Calculated properties

An O atom (bonded to 2 In and 2 Zn; 3.23 Å from the defect) at interstitial H (charge -1; as a hydroxyl; nearest metals Ga at 2.4 Å, In at 2.5 Å, In at 2.7 Å, In at 2.9 Å and In at 3.1 Å) in amorphous form of InGaZnO₄ was studied in r²SCAN (remark: not checked against measurements; a learned potential made the glass; metals trap two of the electrons, and in HSE06 such forms are almost never as stable as charge +1; includes a lasting rearrangement of the glass; without the cell's charged background, about 0.2 eV higher per unit of positive charge; with the core hole its sign may differ), where its O 1s XPS binding energy shift (initial-state approximation) referenced to the mean of all O sites in the defect-free film equals -0.01 eV and its defect-induced initial-state shift in the O 1s binding energy of the same atom equals -0.09 eV.